Computed values

crystal; system; theory; remark; result
transition state of the gas-phase reaction MoO2Br2 + SiCl(OSiH3)3 → MoO(OSi(OSiH3)3)Br2Cl; "singlet path; second reactant: a molecular model of a chloride; surface modeled: silica"; ωB97X-D3(BJ); another of the model's groups binds in the highest saddle, which may lie too low; "magnitude of the imaginary frequency 87 cm-1; Mo-H distance (additional bond between the two reactants) 2.53 Å; Mo-H Mayer bond order (additional bond between the two reactants) 0.13; total Hirshfeld charge on the first reactant's atoms 0.03 e"
transition state of the gas-phase ligand exchange Ru(EtCp)2 + Al(CH3)3 → Ru(EtCp)(CH3) + Al(EtCp)(CH3)2; step 1 of the 2-step singlet mechanism; ωB97X-D3(BJ); -; "magnitude of the imaginary frequency 147 cm-1; total Hirshfeld charge on the first reactant's atoms 0.27 e"
transition state of the gas-phase protolysis Pt(MeCp)(CH3)3 + HCl → Pt(MeCp)(CH3)2Cl + CH4; step 1 of the 2-step singlet mechanism; ωB97X-D3(BJ); -; "magnitude of the imaginary frequency 590 cm-1; Pt-H distance (additional bond between the two reactants) 1.92 Å; Pt-H Mayer bond order (additional bond between the two reactants) 0.16; total Hirshfeld charge on the first reactant's atoms 0.46 e"
transition state for gas-phase ligand exchange between Ga(CH3)3 and SiH2I2 to give Ga(CH3)2I and SiH2ICH3; singlet PES; ωB97X-D3(BJ); -; "magnitude of the imaginary frequency 122 cm-1; total Hirshfeld charge on the first reactant's atoms 0.16 e"
transition state of the gas-phase ligand exchange Ir(MeCp)(chd) + AlH3 → IrH(chd) + AlH2(MeCp); "singlet path, step 1 of 2; chd: 1,3-cyclohexadiene"; ωB97X-D3(BJ); -; "magnitude of the imaginary frequency 315 cm-1; Ir-Al distance (additional bond between the two reactants) 2.78 Å; Ir-Al Mayer bond order (additional bond between the two reactants) 0.28; total Hirshfeld charge on the first reactant's atoms 0.26 e"
the transition state of the gas-phase oxidative addition Co(CO)3 + Si2H6 → Co(SiH3)2(CO)3; doublet path; ωB97X-D3(BJ); -; "magnitude of the imaginary frequency 230 cm-1; Co-H distance (additional bond between the two reactants) 1.98 Å; Co-H Mayer bond order (additional bond between the two reactants) 0.17; total Hirshfeld charge on the first reactant's atoms -0.03 e; net spin population on the first reactant's atoms 0.88"
transition state of the gas-phase reaction Hf(N(CH3)2)4 + cyclo[CH2SiH2CH2SiH2] → Hf(CH2SiH2CH2SiH2N(CH3)2)(N(CH3)2)3; "singlet path; second reactant: a molecular model of a carbosilane ring of two Si; surface modeled: a low-k organosilicate"; ωB97X-D3(BJ); another of the model's groups binds in the highest saddle, which may lie too low; "magnitude of the imaginary frequency 148 cm-1; Hf-Si distance (additional bond between the two reactants) 2.85 Å; Hf-Si Mayer bond order (additional bond between the two reactants) 0.22; Hf-H distance (additional bond between the two reactants) 2.32 Å; Hf-H Mayer bond order (additional bond between the two reactants) 0.20; total Hirshfeld charge on the first reactant's atoms 0.10 e"
transition state for the gas-phase addition reaction MoO2Cl2 + HCHO → Mo(HCOO)(OH)Cl2; triplet pathway, step 1 of 2; ωB97X-D3(BJ); -; "magnitude of the imaginary frequency 359 cm-1; Mo-O distance (additional bond between the two reactants) 2.18 Å; Mo-O Mayer bond order (additional bond between the two reactants) 0.38; total Hirshfeld charge on the first reactant's atoms -0.17 e; net spin population on the first reactant's atoms 1.81"
transition state for conversion of Al(CH3)3 and HCl into Al(CH3)2Cl and CH4 by homogeneous vapor-phase protonolysis; singlet PES; ωB97X-D3(BJ); -; "magnitude of the imaginary frequency 574 cm-1; total Hirshfeld charge on the first reactant's atoms -0.04 e"
activated complex in the gas-phase reaction between CH3CH2OH and Si(OCH3)(OSiH3)3 yielding CH3OH and Si(OSiH3)3(OCH2CH3); "singlet path; second reactant: a molecular model of a methoxy group; surface modeled: silica"; ωB97X-D3(BJ); -; "magnitude of the imaginary frequency 843 cm-1; total Hirshfeld charge on the first reactant's atoms 0.22 e"
the transition state of the gas-phase reaction RuCp2 + SiH(OSiH3)3 → RuHCp + Si(OSiH3)3(cyclo[CHCHCHCHCH]); "singlet path, step 2 of 2; second reactant: a molecular model of a hydride; surface modeled: silica"; ωB97X-D3(BJ); -; "magnitude of the imaginary frequency 196 cm-1; Ru-Si distance (additional bond between the two reactants) 2.68 Å; Ru-Si Mayer bond order (additional bond between the two reactants) 0.35; total Hirshfeld charge on the first reactant's atoms 0.38 e"
the transition state of the gas-phase abstraction SiBr4 + SiH3 → SiBr3 + SiH3Br; doublet path; ωB97X-D3(BJ); -; "magnitude of the imaginary frequency 258 cm-1; total Hirshfeld charge on the first reactant's atoms -0.08 e; net spin population on the first reactant's atoms 0.51"
transition state for gas-phase ligand exchange between BF3 and BCl3 to give BClF2 and BCl2F; step 2 of the 2-step singlet mechanism; ωB97X-D3(BJ); -; "magnitude of the imaginary frequency 231 cm-1; total Hirshfeld charge on the first reactant's atoms -0.06 e"
transition state of the gas-phase protolysis MoCp(CO)2(NO) + N2H4 → Mo(NH2NH)(CO)2(NO) + CpH; singlet PES; ωB97X-D3(BJ); -; "magnitude of the imaginary frequency 1209 cm-1; total Hirshfeld charge on the first reactant's atoms -0.11 e"
transition state of the gas-phase protolysis Ir(MeCp)(cod) + HCl → Ir(cod)Cl + MeCpH; "singlet path; MeCpH: 1-methylcyclopentadiene, cod: 1,5-cyclooctadiene"; ωB97X-D3(BJ); -; "magnitude of the imaginary frequency 278 cm-1; total Hirshfeld charge on the first reactant's atoms 0.52 e"
transition state of the gas-phase abstraction Ni(EtCp)2 + H → Ni(cyclo[C(CHCH3)CHCHCHCH])(EtCp) + H2; doublet PES; ωB97X-D3(BJ); -; "magnitude of the imaginary frequency 1258 cm-1; Ni-H distance (additional bond between the two reactants) 1.47 Å; Ni-H Mayer bond order (additional bond between the two reactants) 0.71; total Hirshfeld charge on the first reactant's atoms 0.02 e; net spin population on the first reactant's atoms 1.00"
transition state for gas-phase ligand exchange between SiH3N(CH3)2 and SiH2Cl2 to give SiH3Cl and SiH2ClN(CH3)2; singlet PES; ωB97X-D3(BJ); -; "magnitude of the imaginary frequency 223 cm-1; total Hirshfeld charge on the first reactant's atoms 0.15 e"
transition state of the gas-phase abstraction Cu(dmap)2 + H → Cu(CH3N(CH2)CH2CH(CH3)O)(dmap) + H2; "singlet path; dmap: 1-dimethylamino-2-propoxide"; ωB97X-D3(BJ); spin-contaminated; "magnitude of the imaginary frequency 412 cm-1; Cu-H distance (additional bond between the two reactants) 1.78 Å; Cu-H Mayer bond order (additional bond between the two reactants) 0.37; total Hirshfeld charge on the first reactant's atoms 0.05 e; magnitude of the net spin population on the first reactant's atoms 0.08"
transition state for conversion of SiH2Cl2 and HN(CH3)2 into SiH2ClN(CH3)2 and HCl by homogeneous vapor-phase protonolysis; singlet PES; ωB97X-D3(BJ); -; "magnitude of the imaginary frequency 222 cm-1; total Hirshfeld charge on the first reactant's atoms -0.26 e"
transition state of the gas-phase reaction CoCp2 + Si(OH)(NH2)3 → Co(OSi(NH2)3)Cp + CpH; "doublet path; second reactant: a molecular model of a silanol on nitride; surface modeled: silicon nitride"; ωB97X-D3(BJ); another of the model's groups binds in the highest saddle, which may lie too low; "magnitude of the imaginary frequency 1219 cm-1; total Hirshfeld charge on the first reactant's atoms 0.09 e; net spin population on the first reactant's atoms 0.98"
the transition state of the gas-phase reaction CoCp(CO) + SiF(OH)(OSiH3)2 → CoH(OSiF(OSiH3)2)Cp(CO); "triplet path; second reactant: a molecular model of a silanol beside a fluoride; surface modeled: silica"; ωB97X-D3(BJ); -; "magnitude of the imaginary frequency 979 cm-1; total Hirshfeld charge on the first reactant's atoms 0.28 e; net spin population on the first reactant's atoms 2.02"
transition state of the gas-phase reaction Ru(chd)(CO)2 + SiF(OH)(OSiH3)2 → RuH(OSiF(OSiH3)2)(chd)(CO)2; "singlet path; second reactant: a molecular model of a silanol beside a fluoride; surface modeled: silica; chd: 1,3-cyclohexadiene"; ωB97X-D3(BJ); -; "magnitude of the imaginary frequency 1166 cm-1; total Hirshfeld charge on the first reactant's atoms 0.35 e"
transition state for gas-phase ligand exchange between RuF5 and SiH2Cl2 to give RuHF4 and SiHCl2F; quartet path; ωB97X-D3(BJ); -; "magnitude of the imaginary frequency 127 cm-1; Ru-Si distance (additional bond between the two reactants) 2.86 Å; Ru-Si Mayer bond order (additional bond between the two reactants) 0.22; total Hirshfeld charge on the first reactant's atoms -0.11 e; net spin population on the first reactant's atoms 3.00"
activated complex in the gas-phase reaction between C6H5NH2 and SiCl(OSiH3)3 yielding HCl and Si(OSiH3)3(NHC6H5); "singlet path, step 1 of 2; second reactant: a molecular model of a chloride; surface modeled: silica"; ωB97X-D3(BJ); -; "magnitude of the imaginary frequency 41 cm-1; total Hirshfeld charge on the first reactant's atoms 0.37 e"
transition state of the gas-phase protolysis Mo(CH2CHCH2)Cp(CO)2 + CH3OH → Mo(CH3O)Cp(CO)2 + CH3CHCH2; singlet PES; ωB97X-D3(BJ); -; "magnitude of the imaginary frequency 1230 cm-1; total Hirshfeld charge on the first reactant's atoms 0.05 e"
gas-phase TS connecting the reactants WF6 and cyclo[OSiH2OSiH2] with the product W(OSiH2OSiH2F)F5; "singlet path; second reactant: a molecular model of a siloxane ring of two Si; surface modeled: silica"; ωB97X-D3(BJ); -; "magnitude of the imaginary frequency 147 cm-1; total Hirshfeld charge on the first reactant's atoms -0.03 e"
transition state of the gas-phase oxidative addition NbCp(CO)3 + NH3 → NbH(NH2)Cp(CO)3; singlet PES; ωB97X-D3(BJ); -; "magnitude of the imaginary frequency 1231 cm-1; total Hirshfeld charge on the first reactant's atoms 0.16 e"
transition state of the gas-phase oxidative addition RhCp(CO) + CH3CH2I → Rh(C2H5)CpI(CO); singlet PES; ωB97X-D3(BJ); -; "magnitude of the imaginary frequency 398 cm-1; total Hirshfeld charge on the first reactant's atoms -0.04 e"
the transition state of the gas-phase protolysis MoOF4 + HCl → MoOClF3 + HF; singlet path; ωB97X-D3(BJ); -; "magnitude of the imaginary frequency 445 cm-1; total Hirshfeld charge on the first reactant's atoms 0.07 e"
transition state of the gas-phase oxygen transfer Rh(acac)(CO) + N2O → RhO(acac)(CO) + N2; "singlet path; acac: acetylacetonate"; ωB97X-D3(BJ); spin-contaminated; "magnitude of the imaginary frequency 770 cm-1; Rh-N distance (additional bond between the two reactants) 2.87 Å; Rh-N Mayer bond order (additional bond between the two reactants) 0.12; total Hirshfeld charge on the first reactant's atoms 0.21 e; magnitude of the net spin population on the first reactant's atoms 0.56"
transition state for conversion of MoF6 and HCl into MoClF5 and HF by homogeneous vapor-phase protonolysis; singlet PES; ωB97X-D3(BJ); -; "magnitude of the imaginary frequency 578 cm-1; total Hirshfeld charge on the first reactant's atoms -0.03 e"
the transition state of the gas-phase abstraction Ni(EtCp)2 + H → Ni(cyclo[C(CH2CH2)CHCHCHCH])(EtCp) + H2; doublet path; ωB97X-D3(BJ); spin-contaminated; "magnitude of the imaginary frequency 1328 cm-1; total Hirshfeld charge on the first reactant's atoms 0.03 e; net spin population on the first reactant's atoms 1.36"